[DD-r2SCAN] monoclinic HfO2 (P21/c), Cu on Hf's site, in its lowest form at each charge (remark: not checked against measurements): charge-state transition level (2-/3-) referenced to the VBM = 5.05 eV, rate of change with pressure of E_T − E_V for the (-2/-3) level = 40 meV/GPa, d[E_C − ε(-2/-3)]/dP = -32 meV/GPa
[r2SCAN+rVV10] clean Ge(001)-(2×1) surface, ε_xx = ε_yy = +1.5%, reaction Si2H6(g) → SiH3* + SiH3* (dissociative adsorption; the two halves go to facing atoms of two dimer rows) at whichever two nearby dimer atoms give the lowest path (bare Ge and bare Ge), lateral cell area of 2.64 nm² (remark: other bonds change too; the product isn't quite the equation's): zero-point vibrational contribution to the energy of reaction, with the separated reactants as the zero of energy and the product as the final state = -0.03 eV
[ωB97M-V//ωB97X-D3(BJ)] gaseous CrOBr, name: bromooxochromium: Cr 3d character of the excess-electron orbital in the relaxed anion = 44 %, O 2p character of the excess-electron orbital in the relaxed anion = 42 %, contribution from outside the free atoms' occupied shells to the extra electron's orbital in the optimised anion = 10 %, √⟨r²⟩ of the excess-electron orbital at the anion's equilibrium structure = 1.5 Å
[r2SCAN+rVV10//rev-vdW-DF2] CH₂CCHC(CH₂)OH/Mo(111) (remark: the same calculation in rev-vdW-DF2 missed its lab check on binding energies): harmonic-oscillator adsorption free energy at 10 Pa, 200 °C = -2.96 eV, harmonic-oscillator adsorption free energy at 10 Pa, 300 °C = -2.64 eV, harmonic-oscillator adsorption free energy at 10 Pa, 400 °C = -2.33 eV
[r²SCAN] 4H-SiC (P6₃mc), Mo interstitial defect, ground-state configuration in each charge state (remark: the spin is unsure; not checked against measurements): lowest eigenvalue of the elastic dipole tensor in charge state +2, with the Fermi level at the VBM (positive for lattice expansion) = 9.1 eV, middle eigenvalue of the elastic dipole tensor, charge state +2, E_F at the valence band maximum (positive for lattice expansion) = 25.6 eV, largest principal value of the elastic dipole tensor in charge state +2 with the Fermi level at the VBM (positive for lattice expansion) = 29.9 eV
[PBE0-D3(BJ)//ωB97X-D3(BJ)] dissociative ionization of gas-phase SnH₂F by electron impact to give SnHF⁺ + H + 2e⁻ (remark: not checked against measurements): thermochemical threshold at 0 K = 10.81 eV
[HSE06-D3(BJ)//r2SCAN+rVV10] non-crystalline Ta₂O₅ with 4.7 surface OH groups per square nanometer, reaction Hf(NEtMe)4 → Hf(NEtMe)3* + NEtMe* (Hf(NEtMe)4 = tetrakis(ethylmethylamido)hafnium), slab cell with a surface area of 1.27 nm² (remark: not checked against measurements; one patch of a glass that a learned potential made; other bonds change too; the slab has a lower form): adsorbed-product state energy with respect to the isolated reactants (with annealing of the surface) = -1.95 eV
[harmonic transition-state theory on optB88-vdW//rev-vdW-DF2] SiHF₂* → SiHF* + F* on the Si/Ti-terminated C54-TiSi₂(131) surface (lattice parameters a < b < c) (remark: the same calculation in rev-vdW-DF2 missed its lab check on barriers): log10 k_fwd (s⁻¹) at 200 °C = 11.4, log10 k_fwd (s⁻¹) at 300 °C = 11.7, log10 k_fwd (s⁻¹) at 400 °C = 11.8, log10 of the reverse rate coefficient in s⁻¹ per surface site at 300 °C, for unit coverages of the reacting species = 7.6
[harmonic transition-state theory on rev-vdW-DF2] reaction Ni(EtCp)2* → Ni(EtCp)* + (EtCp)* on Al/Ni-terminated NiAl(110) (remark: this method missed its lab check on barriers; the saddle is mainly another motion than the bond's breaking): log10 k_fwd (s⁻¹) at 200 °C = 5.7, log10 k_fwd (s⁻¹) at 300 °C = 6.9, log10 k_fwd (s⁻¹) at 400 °C = 7.8, log10 of the reverse rate coefficient in s⁻¹ per surface site at 300 °C, for unit coverages of the reacting species = -7.5, log10 of the reaction probability per gas-surface collision at 300 °C = -3.4
[scalar-relativistic LDA] isolated neutral Nb–Ta atom pair, lowest-lying state found, classical elastic scattering, repulsive part of the interaction, vs. relative kinetic energy (remark: not checked against measurements): transport cross section at 100 eV = 4.59 Å², transport cross section at 300 eV = 3.14 Å², transport cross section at 1000 eV = 1.86 Å², transport cross section at 3000 eV = 1.05 Å²
[r2SCAN-D4//ωB97X-D3(BJ)] the gas-phase dissociative ionization e⁻ + BCl2(OH2) → BCl(OH2) + Cl⁺ + 2 e⁻ (remark: not checked against measurements; a ligand is only loosely held, with no true bond): thermochemical threshold at 0 K = 17.17 eV
[optB88-vdW//rev-vdW-DF2] CH₃CO/Ir(111) (remark: the same calculation in rev-vdW-DF2 missed its lab check): formation energy E_f with respect to gaseous CH₄, H₂O and H₂ = 1.23 eV
[PBEsol ΔSCF on r2SCAN+rVV10 geometries] hydroxylated MgO(111), with 13.1 bridging OH per nm², Mg atom (in C5H5Mg; bonded to 5 C, and to 3 O of the surface) of the adsorbed product of the step O-H* + MgCp2 → O-Mg(C5H5)* + CpH, coverage 1.09 per nm² (remark: its lab check passed, but had no case like this; its calibration, in a metal, may not carry over; the product may have lower forms): Mg 2p3/2 BE (vs. E_vac of the adsorbate-free surface, one-point calibration to experiment) = 52.54 eV
[CCSD(T)//ωB97X-D3(BJ)] electron-impact ion-pair formation from gas-phase CClBrI giving CClI⁺ and Br⁻ (remark: not checked against measurements): thermochemical threshold at 0 K = 7.61 eV
[PBEsol] planar-constrained hexagonal h-Al₀.₇₅Sc₀.₂₅N with 16.7% of the cations replaced by Ga, pinned to the wurtzite polymorph's (0001) surface mesh, biaxial in-plane strain of +3%, cation disorder from a single Al₂₈Sc₁₂Ga₈N₄₈ SQS (remark: not checked against measurements): a-axis length = 3.329 Å, c-axis length = 4.404 Å
[ωB97M-V//r2SCAN+rVV10] MoO2Cl2 adsorbed on Si0.5Ge0.5(100), with OH on each dimer's Si and H on its Ge, on alternate sides of the row, coverage 0.82 per nm², intact (remark: not checked against measurements; one random arrangement of the alloy; at best metastable, as a reacted form is lower in r2SCAN+rVV10): ΔE_ads (negative means binding) = -0.98 eV
[r2SCAN+rVV10] non-crystalline SiO₂ with 4.1 surface OH groups per square nanometer, H2O adsorbed on a full inhibitor layer of 1,2,4-triazole (bound by triazole + OH* → C2H2N3* + H2O; 3.4 per nm²), slab cell with a surface area of 1.45 nm² (remark: this method missed its lab check on layers' densities and losses; one patch of a glass that a learned potential made; the slab has a lower form): molecular ΔE_ads (negative for binding) = -0.69 eV
[transition-state theory on CCSD(T)//PBE0-D3(BJ)] the gas-phase reaction Ir(EtCp)(cod) + H2O → Ir(OH)(cod) + EtCpH, cod: 1,5-cyclooctadiene (remark: not checked against measurements; the saddle lies below the separated products; the barrier from the reactants' complex may be much higher): common logarithm of the pseudo-unimolecular rate constant in s⁻¹ at 200 °C with the co-reactant at 100 Pa = -14.4, common logarithm of the pseudo-unimolecular rate constant in s⁻¹ at 300 °C with the co-reactant at 100 Pa = -10.2, common logarithm of the pseudo-unimolecular rate constant in s⁻¹ at 400 °C with the co-reactant at 100 Pa = -8.1
[r²SCAN] TaC (Fm-3m), Cl migration by the interstitial mechanism, at rest Cl takes a site of C and pushes that atom out, at the highest saddle for diffusion in three dimensions, Cl next to 4 C and 3 Ta: q_Bader(Cl) = -0.63 e, Bader atomic volume of chlorine = 11.4 Å3
[harmonic transition-state theory on RPBE//rev-vdW-DF2] dissociation of adsorbed OSiO into SiO* and O* on Si-terminated t-MoSi₂(112) (tetragonal) (remark: the surface itself rearranges): log10 k_fwd (s⁻¹) at 200 °C = -0.5, log10 k_fwd (s⁻¹) at 300 °C = 1.9, log10 k_fwd (s⁻¹) at 400 °C = 3.6, log10 of the reverse rate coefficient in s⁻¹ per surface site at 300 °C, for unit coverages of the reacting species = 8.5
[ωB97M-V//ωB97X-D3(BJ)] gas-phase dissociative ionization e⁻ + CoCp(C2H4)2 → Co(C2H4)2⁺ + Cp + 2 e⁻ (remark: not checked against measurements): thermochemical threshold at 0 K = 8.58 eV
[r²SCAN] an O vacancy near the interface of amorphous Al2O3 on amorphous InGaZn4O7, 4.1 Å into the amorphous Al2O3 from interface 1, at a site bonded to 3 Al, Fermi level at the VBM of amorphous InGaZn4O7, against O2 molecules (remark: one site in one model; the defect moves or rebonds away from this site; not converged with the cell's size; a lower structure may be missing; not checked against measurements): formation energy, charge state +2 = 0.06 eV
[PW6B95-D3(BJ)//ωB97X-D3(BJ) (ωB97X-V for some structures)] gas-phase reaction MoOCl4 + SiH(OSiH3)3 → MoH(OSi(OSiH3)3)Cl4, second reactant: a molecular model of a hydride; surface modeled: silica (remark: not checked against measurements; a species has a lower, rearranged form): enthalpy change from reactants to products at 298 K = -47.9 kJ mol⁻¹
[DD-PBE0] interstitial Cl in amorphous In-Ga-Zn-O with an In:Ga:Zn atomic ratio of 4:2:3, at a site where it rests at charge -1 as a chloride ion, with Cl bonded to Zn at 2.61 Å, In at 2.61 Å, In at 2.87 Å, In at 2.90 Å, Fermi level at the conduction band minimum, against ½Cl2 (remark: a learned potential made the glass; not checked against measurements; one site in one model): formation energy of the defect in the -1 charge state = -0.84 eV
[transition-state theory on RPBE with PBEsol's prefactor] single Al adatom at an A-type step on Al(111) with Mn in every other edge site (remark: the same calculation in r2SCAN+rVV10 missed its lab check on barriers; the adatom is partly embedded, or the surface buckles under it; the added element's arrangement is assumed): ledge-diffusion hop rate per path along the step bottom at 25 °C = 3.3e+07 s⁻¹, ledge-diffusion hop rate per path along the step bottom at 100 °C = 3.7e+08 s⁻¹, ledge-diffusion hop rate per path along the step bottom at 250 °C = 5.8e+09 s⁻¹, ledge-diffusion hop rate per path along the step bottom at 400 °C = 2.7e+10 s⁻¹
[LAK on r2SCAN geometries] a-GaZnO (Ga:Zn = 5:1), Ga atom (neighbours O at 1.90, 1.90, 1.94, 1.95 and 2.00 Å; nearest metal Ga at 2.98 Å; 4.97 Å from the defect) at an O vacancy (charge +1; the missing O was bonded to 1 Ga and 2 Zn; nearest metals Ga at 1.9 Å, Zn at 2.3 Å, Zn at 2.5 Å, Ga at 3.3 Å and Ga at 3.5 Å) (remark: not checked against measurements; a learned potential made the glass; the isotropic part lacks core polarization; this form is never the stable one in HSE06): Fermi contact term of the ⁶⁹Ga nucleus = 72.7 MHz, smallest-magnitude ⁶⁹Ga A-tensor principal value = 70.1 MHz, ⁶⁹Ga HFC tensor principal value of intermediate magnitude = 70.3 MHz, ⁶⁹Ga hyperfine principal value (largest in magnitude) = 77.6 MHz
[r2SCAN+rVV10] tetragonal (P42/nmc) Hf0.5Zr0.5O2 with S on 6.25% of the anion sites, stress-free, one quasi-random Hf16Zr16O60S4 cell (remark: not checked against measurements; the tetragonal cell is distorted, and is tetragonal only on average): average high-frequency dielectric constant ε_∞ = 5.23
[ωB97X-D3(BJ)] gaseous SiMe2(NHMe), name: dimethyl(methylamido)silicon: Hirshfeld charge of the silicon atom = 0.26 e, net Hirshfeld charge of each methyl (CH3) ligand = -0.09 e, Hirshfeld charge on the methylamido ligand = -0.09 e, Hirshfeld spin population on the Si atom = 0.69, unpaired spin population on each methyl ligand from Hirshfeld analysis = 0.09, Hirshfeld spin population on the methylamido ligand = 0.14
[RPBE//rev-vdW-DF2] Ta(N(CH3)2)(NH3) adsorbed on N-terminated ε-TaN(10-11) (remark: the same calculation in rev-vdW-DF2 missed its lab check): formation energy ΔE_f with respect to solid tantalum and gaseous CH₄, NH₃ and H₂ = 1.34 eV
[RPBE//rev-vdW-DF2] surface reaction CH₂CHCH* → CHCHCH* + H* on the Si-terminated PtSi(011) surface (axes b < a < c) (remark: the barrier may be too low, as DFT didn't follow the whole path): E_TS − E_IS, with the adsorbed reactant as initial state = 1.65 eV
[r2SCAN+rVV10] an adatom of Au on free-standing monolayer WS2 (2H) under 2% biaxial compression: thermodynamically stable charge state with the Fermi level at mid-gap = 0.00 e
[rev-vdW-DF2 on r2SCAN+rVV10 geometries] Cr/1H-MoSe₂ monolayer with one upper-face Se monovacancy (one Cr atom, no substrate) (remark: not checked against measurements; assumes that the spin changes freely): activation energy for passing through the sheet from above, starting from the landing site = 2.51 eV, energy barrier for penetration through the sheet from below, measured from the landing site = 0.98 eV